DFT results

NbV5 (space group P-3m1), (10-10) surface, 14.8 Å film; r²SCAN; D(E) averaged from about 0.2 eV below to about 0.2 eV above E<sub>F</sub> 1.525 states/eV per atom
hexagonal C2 Ga1 Hf3 (space group P6<sub>3</sub>/mmc), neutral antisite Ga on the Hf sublattice (6-fold site), 36-atom cell, from the pure elements; HSE (remark: doubtful: it includes the strain energy of another functional's geometry); formation enthalpy 5.64 eV
Rh2Co3Ni (space group P3m1), (11-20) surface, 5.1 Å film; HSE; magnetic moment per atom 1.56 μB per atom
Ge4N4SO (space group Cm); LDA; volume 14.3 Å^3/atom